* hexagonal Nb6CuAsP (P-6, #174): PBEsol mean atomic volume 16.1 Å3/atom
* monoclinic CH7N7O4 (Pc, #7), (001) plane strained biaxially by +2.4%: rVV10 energy relative to the unstrained structure 0.529 meV/atom, mean in-plane stress (negative in compression) 0.379 GPa
* In2AgSb (Amm2): MS-PBEl (remark: doubtful: it includes the strain energy of another functional's geometry) enthalpy of formation 0.04 eV per atom
* monoclinic Pd2SiS6 (C2/m, #12): r2SCAN+D3(BJ) mean atomic volume 18.8 Å3/atom
* Y4C3 (I-43d): PBE0 calculated direct band gap 1.754 eV
* HfTi3O8 (C2/m): PBEsol mean atomic volume 10.8 Å3/atom
* tetragonal Cu2BiMnSe4 (I-42m, #121), in the Cu2InMnSe4 lattice: MS-PBEl calculated energy gap 0.00 eV
* hexagonal Sc3GeN2 (P63/mmc, #194), at p = 6 GPa: PBEsol mean atomic volume 13.2 Å3/atom
* orthorhombic Ca3MgZn3 (Imm2, #44): r2SCAN crystallographic density D_x 3.116 g/cm3, average nearest-neighbour interatomic distance 2.873 Å, lattice parameter a 4.025 Å, lattice constant b 4.463 Å, cell parameter along the c axis 20.21 Å, average nearest-neighbor distance at the 3-coordinate Mg site 2.761 Å
* tetragonal LaPtGaN (P4/nmm, #129), +2.4% uniaxial deformation along [100]: HSE06 calculated energy gap 0.00 eV
* rhombohedral RhNi3Cu3Al (R3m, #160): MACE-MPA-0 (machine-learned potential) softest optical mode frequency at q = 0 (negative if unstable) 86.45 cm^-1
* tetragonal Ba4Hf3S10 (I4/mmm, #139), +3.6% shear deformation between [100] and [001]: HSE06 calculated energy gap 1.41 eV
* monoclinic Lu2Si2Se7 (C2/m, #12): PBEsol elastic-constant Debye temperature T_D 216.2 K
* trigonal In6N5As (P31m, #157), -0.8% uniaxial deformation along [11-20]: r2SCAN mean atomic volume 17.2 Å3/atom
* Ca3MgTe4O16 (C2): HSE06 calculated direct band gap 3.558 eV
* trigonal BiGaTeO6 (P312, #149): r2SCAN elastic-constant Debye temperature T_D 437.9 K
* tetragonal CdHgMgTe3 (I4mm, #107), at p = 1 GPa: vdW-DF-C09 mean atomic volume 26.8 Å3/atom
* triclinic C4H4BI3N2 (P-1, #2): r2SCAN+D3(BJ) crystallographic density D_x 3.251 g/cm3, average nearest-neighbour interatomic distance 1.403 Å, lattice parameter a 6.831 Å, lattice constant b 9.001 Å, cell parameter along the c axis 9.098 Å, first-shell ⟨d⟩ at the B site 1.586 Å
* rhombohedral Sr3As2 (R-3c, #167): PET-OMat-S (machine-learned potential) (remark: without LO-TO splitting) highest phonon wavenumber at q = 0 (without LO–TO splitting) 156 cm^-1
* tetragonal Zn2AuAl (P4/mmm, #123): PBEsol enthalpy of formation -0.07 eV per atom
* tetragonal BaAgGa3 (I4mm, #107), +3.38% shear deformation between [001] and [100]: AM05 density of states within about 0.2 eV of the Fermi energy 0.417 states/eV per atom
* Si2Te3 (P-31m): rev-vdW-DF2 density of states within about 0.2 eV of the Fermi energy 0.356 states/eV per atom
* orthorhombic Co6HfTaTiSi6 (Fmm2, #42), at p = 10 GPa: r2SCAN maximum first-shell Co–neighbour separation r_max 2.186 Å, change in cell volume -4.217 %
* rhombohedral LuGaB2O6 (R-3, #148): PBEsol calculated energy gap 4.81 eV